Computed values

As measured, AlSb (F-43m) has a density of 4.26 g/cm³ (cubic, 298 K) and a = 6.136 Å (sphalerite, 298 K). When the aluminum antimonide AlSb is calculated with DFT (r2SCAN), the ρ is 4.178 g cm⁻³, the ⟨dNN⟩ is 2.678 Å, the lattice parameter along the a axis is 6.184 Å and the average of the 4 shortest interatomic distances from the Al site is 2.678 Å.